First-principles data

Calculations on the ligand transfer F* + GeCl4 → Cl* + GeFCl3, which hands Cl to a top Ga atom (originally bonded to 5 F) on fivefold site of GaF3(01-12) (A = 2.01 nm² per surface cell) with ωB97M-V//r2SCAN+rVV10 (remark: r2SCAN+rVV10 missed its lab check on barriers) yield an activation barrier (from the adsorbed state) of 0.21 eV, a transition-state energy (relative to the separated reactants) of -0.54 eV and a reverse barrier (from the adsorbed products) of 0.27 eV.
With r2SCAN+rVV10, we obtain for the etch step ClF3(g) → ClF2 (on 2 Au) + F (on 2 Au) (ClF3 breaking its Cl-F bond) on clean Au(111) (A = 1.16 nm² per surface cell) (remark: not checked against measurements; no saddle was found; the barrier from the intact adsorbed state is unknown) an activation barrier (from the start of the path) of 0.00 eV.
Calculations on the reaction O-GaCl2* + H → O-GaCl* + HCl (ligand's removal by a hydrogen atom; following O-H* + GaCl3 → O-GaCl2* + HCl; the grafted Ga is bonded to one O and one OH of the surface) on alpha-cristobalite SiO2 (101) surface, single silanol coverage 4.9 /nm² (lateral cell area of 1.63 nm²) with r2SCAN+rVV10 (remark: not checked against measurements) yield an activation barrier (from the adsorbed state) of 0.40 eV, a transition-state energy (relative to the separated reactants) of 0.30 eV, a reverse barrier (from the adsorbed products) of 0.71 eV and an overall barrier (largest rise from any state to a later one, desorption included) of 0.40 eV.
Calculations on the reaction O-H* + Ti(NMe2)4 → O-Ti(NMe2)3* + HNMe2 (first ligand exchange) on OH- and H-capped Si0.5Ge0.5(100) (OH on the Si, H on the Ge of each dimer, on alternate sides of the row) (lateral cell area of 1.22 nm²) with r2SCAN+rVV10 (remark: this method missed its lab check on barriers; one random arrangement of the alloy) yield an activation barrier (from the adsorbed state) of 0.03 eV, a transition-state energy (relative to the separated reactants) of -0.91 eV, a reverse barrier (from the adsorbed products) of 0.88 eV and an overall barrier (largest rise from any state to a later one, desorption included) of 0.33 eV.
With r2SCAN+rVV10, we obtain for the ligand transfer F* + TiCl4 → Cl* + TiFCl3, which hands Cl to a top Al atom (originally bonded to 5 F; already with 1 Cl in place of as many F) on α-AlF3(01-12), five-coordinated site (A = 1.92 nm² per surface cell) (remark: this method missed its lab check on barriers; no saddle was found; other bonds change too; the barrier may be largely the molecule's release from another site; the ligand ends on another atom) an activation barrier (from the adsorbed state) of 1.77 eV.
Calculations on the etch step (*N)2(*NH)SiF + HF(g) → (*N)2SiF2···*NH2 (HF adding across the Si-N back bond (to *NH), with a neighbouring group of the surface as the proton's relay) on OH/NH-terminated β-Si3N4(0001) (6.0 OH/nm², 6.0 NH/nm²) (1.50 nm² slab model) with HSE06-D3(BJ)//r2SCAN+rVV10 with a CCSD(T) cluster correction (remark: r2SCAN+rVV10 missed its lab check on barriers; the surface is metastable, as it has a lower form) yield an activation barrier (from the adsorbed state) of 1.49 eV.
Calculations on the etch step CHF3(g) → CF2 (near the surface, with no covalent bond to it) + F (on 2 Ga) + H (on 1 O) (CHF3 breaking its C-F bond) on bare β-Ga2O3(010) (1.37 nm² cell) with r2SCAN+rVV10 (remark: not checked against measurements; other bonds change too; the surface is metastable, as it has a lower form) yield an activation barrier (from the adsorbed state) of 0.76 eV, a transition-state energy (relative to the separated reactants) of 0.06 eV and a reverse barrier of 0.32 eV.
Calculations on the reaction Si-O + H2 → Si-H + H-O of one molecule with one Si-O bond in MgSiO3 with an amorphous structure (single typical site, bond length 1.63 Å, target Si coordination: 4 O, leaving O coordination: 1 Si and 2 Mg, angles to the bond at O: 117°, 125°) with r2SCAN on r2SCAN+rVV10 geometries (remark: barely checked against measurements; a learned potential made the glass; other bonds change too; probably about 0.2 eV too low, to judge by coupled cluster on molecules; the search is unsure in glasses with a metal; the highest of 3 saddles; includes the molecule's move from another atom, where it may react more easily; a higher saddle may lie on the way) yield an activation barrier (from the molecule's lowest state beside the bond) of 2.12 eV.
With rev-vdW-DF2//r2SCAN+rVV10, we obtain for the reaction O-TiF3* + H2O → O-TiF2(OH)* + HF (co-reactant's ligand exchange; following O-H* + TiF4 → O-TiF3* + HF; the grafted Ti is bonded to one O and one OH of the surface) on hydroxylated anatase TiO2(001), OH_t density = 4.7 nm⁻² (t = terminal) (lateral cell area of 1.28 nm²) (remark: r2SCAN+rVV10 missed its lab check on barriers) an activation barrier (from the adsorbed state) of 0.74 eV, a transition-state energy (relative to the separated reactants) of 0.16 eV, a reverse barrier (from the adsorbed products) of 0.09 eV and an overall barrier (largest rise from any state to a later one, desorption included) of 1.02 eV.
Calculations on the reaction BH3(g) → BH2* + H* (dissociative adsorption) at two bonded surface atoms (bare C and bare C) on otherwise hydrogen-terminated diamond(110) (lateral cell area of 1.07 nm²) with r2SCAN+rVV10 (remark: this method missed its lab check on barriers) yield an activation barrier (from the adsorbed state) of 0.09 eV, a transition-state energy (relative to the separated reactants) of -1.40 eV and a reverse barrier of 1.70 eV.
Calculations on the reaction NH2(g) + H* → NH3(g) (abstraction by a radical) at a surface Si atom on 2 × 1 H-covered (001) surface of cubic 3C-SiC (lateral cell area of 1.52 nm²) with RPBE//r2SCAN+rVV10 (remark: r2SCAN+rVV10 missed its lab check on barriers; a higher saddle may lie on the way; an electron probably moves on adsorption; other bonds change too; the surface has already gained unpaired spins) yield an activation barrier (from the adsorbed state) of 1.28 eV.
With ωB97M-V//r2SCAN+rVV10, we obtain for the ligand transfer F* + B(CH3)3 → CH3* + BF(CH3)2, which hands CH3 to a top Mg atom (originally bonded to 5 F) on MgF2(110) (1.58 nm² cell) (remark: r2SCAN+rVV10 missed its lab check on barriers; a lower path may exist) an activation barrier (from the adsorbed state) of 2.25 eV, a transition-state energy (relative to the separated reactants) of 1.45 eV and a reverse barrier (from the adsorbed products) of 0.27 eV.
With r2SCAN+rVV10, we obtain for the reaction OH* → O* + H* (decomposition of an adsorbed fragment; the group's H moves to a surface N atom that is three or more bonds from its site, and its O atom bonds to a surface In atom that is two bonds from its site) at two bonded surface atoms (In-OH and N-H) on otherwise adsorbate-free InN(11-20) surface (lateral cell area of 1.40 nm²) (remark: this method missed its lab check on barriers; the reference surface relaxed to a lower form) an activation barrier of 0.75 eV and a reverse barrier of 0.25 eV.
With r2SCAN+rVV10, we obtain for the ligand transfer F* + Al(CH3)3 → CH3* + AlF(CH3)2, which hands CH3 to a top Sc atom (originally bonded to 5 F; already with 1 CH3 in place of as many F) on fivefold site of ScF3(100) (A = 1.62 nm² per surface cell) (remark: this method missed its lab check on barriers; a higher saddle may lie on the way; a lower path may exist; the barrier may be largely the molecule's release from another site; the saddle may be that of another motion) an activation barrier (from the adsorbed state) of 1.49 eV, a transition-state energy (relative to the separated reactants) of -0.45 eV, a reverse barrier (from the adsorbed products) of 0.41 eV and an overall barrier (largest rise from any state to a later one, desorption included) of 3.29 eV.
Calculations on the reaction Ge-O + HCl → Ge-Cl + H-O of one molecule with one Ge-O bond in GeO2 with an amorphous structure (at the bond with the most stable TS found) with r2SCAN+rVV10 (remark: barely checked against measurements; a learned potential made the glass; probably about 0.2 eV too low, to judge by coupled cluster on molecules; a higher saddle may lie on the way) yield an activation barrier (from the molecule's lowest state beside the bond) of 0.41 eV.
With r2SCAN+rVV10, we obtain for the reaction Si-H* + CoCp2 → Si-C5H5* + CoH(C5H5) (ligand's swap with surface hydrogen) on H-terminated Si(100)-(2×1) with one H per dimer atom (lateral cell area of 1.18 nm²) (remark: not checked against measurements; a spin crossing wasn't calculated) an activation barrier (from the adsorbed state) of 1.37 eV, a transition-state energy (relative to the separated reactants) of 0.84 eV, a reverse barrier (from an intermediate) of 0.44 eV and an overall barrier (largest rise from any state to a later one, desorption included) of 2.40 eV.